First-principles data

PBEsol run on Ga6Ni2Ru3Co (I4mm) finished: energy of formation = -0.36 eV/atom
MACE-MPA-0 (machine-learned potential) run on CrMo (Pm-3m) finished: energy of formation = 0.06 eV/atom
optB88-vdW run on Pd3LiSr3 (Cmcm) (remark: doubtful: it includes the strain energy of another functional's geometry) finished: energy of formation = -0.57 eV/atom
r2SCAN run on ZnY3Mg3Si2 (P-62m) finished: energy of formation = -0.58 eV/atom
PBEsol run on HgAl2SnO6 (R-3) finished: energy of formation = -2.05 eV/atom
vdW-DF run on SnNb3C (Cmcm) (remark: doubtful: it includes the strain energy of another functional's geometry) finished: energy of formation = -0.30 eV/atom
MACE-MPA-0 (machine-learned potential) run on ordered Ba0.5Sr0.5Cl2 (R-3m) finished: energy of formation = -2.65 eV/atom
r2SCAN+D3(BJ) run on Sb5As3Se12 (Pm) finished: energy of formation = -0.21 eV/atom